First-principles data

| Crystal | Case | Functional | min. optical phonon freq. at Γ (imag. as negative) [cm-1] |
|---|---|---|---|
| Sn₂PtS₄Se₂ | sheet | GGA-PBE | 53.91 |